Q: What does LDA+SOC give for Nb₃Sb₂ [R3̄m] (under 4 GPa pressure)?
A: The computed band gap is 0.00 eV.

Q: What does optB86b-vdW give for VReSe₄ [Cm] (under 4 GPa pressure)?
A: The mean density of states in a window of roughly ±0.2 eV centred on EF is 0.388 states/eV per atom.

Q: What does r2SCAN+SOC give for Cu₄AlInS₆ [Cm] (under uniaxial strain of -2% in the [001] direction)?
A: The computed band gap is 0.00 eV.

Task: estimate the r2SCAN result for AlAsSSe₃ [P1].
Answer: formation energy from the elements -0.44 eV per atom

Q: What does HSE06 give for KFeP [P4/nmm] (under 1.5 GPa pressure)?
A: The volume per atom is 23.0 Å^3/atom.

Q: What does HISS give for Ti₂Nb₂Cu₃ [P3m1]?
A: The computed band gap is 0.00 eV.

Q: What does r2SCAN give for RaAs2O6 [P-31m]?
A: The single-crystal elastic constant C33 is 169.3 GPa, the single-crystal elastic constant C44 is 41.45 GPa, the VRH Poisson's ratio is 0.290, the longitudinal wave speed cL in a polycrystal is 5.609 km s⁻¹, the shear sound speed (polycrystalline) is 3.049 km s⁻¹ and the Debye temperature derived from elastic moduli is 419.4 K.

Q: What does r2SCAN+rVV10 give for CrPd₂O₆ [C2/m] (collinear AFM, moments changing sign from one (010) plane to the next)?
A: The largest on-site spin moment is 2.214 μB and the ΔE vs. ferromagnetic start is -7.19 meV per Cr atom.

Q: What does r2SCAN-L give for ZrSn₃Te₈ [Cm]?
A: The mean density of states in a window of roughly ±0.4 eV centred on EF is 0.470 states/eV per atom.

Task: estimate the MS-B86bl result for TiIrCo₄ [F4̄3m] (under uniaxial strain of +2.4% in the [001] direction) (remark: doubtful).
Answer: mean density of states in a window of roughly ±0.2 eV centred on EF 0.909 states/eV per atom, spin polarization near the Fermi level -48.45 % and largest on-site spin moment 1.658 μB

Q: What does HSE06+D3(BJ) give for ZrSSe [Pmn2₁]?
A: The effective mass of electrons is 0.54 m0.

Q: What does HSE06 give for ZnPbHg₆Te₈ [Pm] (remark: doubtful: it includes the strain energy of another functional's geometry)?
A: The formation energy from the elements is -0.28 eV per atom.

Q: What does mBJ give for barium zinc oxide [P3₁21]?
A: The effective mass of electrons is 0.46 m0.

Q: What does r2SCAN give for Lu₂OS₂ [P2₁/c]?
A: The directionally averaged hole effective mass (harmonic mean) is 0.750 m0.

Task: estimate the HSE06+D3(BJ) result for SbPOCl₈ [Pnma] (under 1.5 GPa pressure) (remark: without LO-TO splitting).
Answer: ω_max(Γ) 1173 cm-1

Q: What does MGGAC give for K₂Al₂S₃Te [C2] (same cell size and shape as Ag₂Al₂S₃Te)?
A: The directionally averaged hole effective mass (harmonic mean) is 0.952 m0.

Task: estimate the r2SCAN0 result for Li₂NbVS₄ [P6̄m2].
Answer: computed minimum vertical band gap 1.610 eV

Task: estimate the r2SCAN result for Gd2S3-type Y2O3 [Pnma] (+1.6% biaxial strain in the (001) plane, other dimensions held) (remark: doubtful).
Answer: directionally averaged hole effective mass (harmonic mean) 1.376 m0

Q: What does HSE06 give for Mn2S3 [R-3c] (remark: doubtful: it includes the strain energy of another functional's geometry)?
A: The formation energy from the elements is -0.40 eV per atom.

Q: What does HSE06 give for TiNbZn₄ [F4̄3m] (remark: doubtful: it includes the strain energy of another functional's geometry)?
A: The formation energy from the elements is -0.11 eV per atom.

Task: estimate the r2SCAN result for CuGa3 [P42/mnm].
Answer: volume per atom 17.3 Å^3/atom

Task: estimate the PBEsol+DMFT result for MnFe4Co4Ni [P4mm] (-3% uniaxial strain along [110]).
Answer: computed band gap 0.00 eV

Task: estimate the PBEsol result for La₂CuN₃ [Immm].
Answer: formation energy from the elements -0.81 eV per atom

Task: estimate the rMS-RPBEl result for tin ditelluride [P6₃mc] (+3% strain along [0001], no Poisson relaxation).
Answer: mean density of states in a window of roughly ±0.2 eV centred on EF 0.443 states/eV per atom